1. the reaction Ni(Me-amd)2(g) + 4 O2(g) → Ni(s) + 4 CO2(g) + 4 HCN(g) + 7 H2(g), Me-amd: N,N'-dimethylacetamidinate: rev-vdW-DF2 (remark: this method missed its lab check, putting depositions too far uphill) electronic contribution to the reaction energy -9.07 eV, reaction Gibbs energy at 200 °C with all gaseous species at partial pressures of 1 bar -16.86 eV, reaction Gibbs energy at 300 °C with all gaseous species at partial pressures of 1 bar -18.15 eV, reaction Gibbs energy at 400 °C with all gaseous species at partial pressures of 1 bar -19.46 eV
2. reaction 3 AlH3(N(CH3)3)(g) + WF6(g) → W(s) + 3 AlHF2(g) + 3 N(CH3)3(g) + 3 H2(g): rev-vdW-DF2 (remark: this method missed its lab check, putting depositions too far uphill) electronic contribution to the reaction energy -3.81 eV, reaction Gibbs energy at 200 °C with all gaseous species at partial pressures of 1 bar -7.48 eV, reaction Gibbs energy at 300 °C with all gaseous species at partial pressures of 1 bar -8.18 eV, reaction Gibbs energy at 400 °C with all gaseous species at partial pressures of 1 bar -8.88 eV
3. the reaction 1/2 [Cu(Me-amd)]2(g) → Cu(s) + 1/2 HMe-amd(g) + 1/2 CH3NC(CH3)NCH2(g), HMe-amd: N,N'-dimethylacetamidine, Me-amd: N,N'-dimethylacetamidinate: rev-vdW-DF2 (remark: this method missed its lab check, putting depositions too far uphill) electronic contribution to the reaction energy 0.10 eV, reaction Gibbs energy at 200 °C with all gaseous species at partial pressures of 1 bar -0.41 eV, reaction Gibbs energy at 300 °C with all gaseous species at partial pressures of 1 bar -0.51 eV, reaction Gibbs energy at 400 °C with all gaseous species at partial pressures of 1 bar -0.61 eV